| compound | space group | case | theory | remark | result |
|---|---|---|---|---|---|
| cubic NbBaO₃ | - | - | PW91 | - | density of states within about 0.2 eV of the Fermi level 0.260 states/eV per atom |
| InNa₅Ge₂ | P2₁/m | +1.6% [100] uniaxial strain | PBE+D3 | doubtful: the average over energy may be far from the value at the Fermi level itself, and can even change the other way | density of states within about 0.4 eV of the Fermi level 0.177 states/eV per atom |